DFT results

Q: What does optB88-vdW//rev-vdW-DF2 give for I loss from SiBrI₃* to give SiBrI₂* and I* on the Si-terminated (101̄1) facet of hexagonal-phase MoSi₂ (remark: the same calculation in rev-vdW-DF2 missed its lab check)?
A: The forward activation barrier from the adsorbed reactant is 0.49 eV and the saddle-point energy with respect to the gaseous reactant is -0.37 eV.

Task: estimate the transition-state theory on optB88-vdW//r2SCAN+rVV10 result for trimethylgallium adsorbed on Mo(110) (clean surface) (1.12 nm² cell, gas at 10 Pa) (remark: not checked against measurements; a lower, reacted state exists).
Answer: log10(θ) at adsorption-desorption equilibrium for the intact molecule, 250 °C, reactions ignored -0.2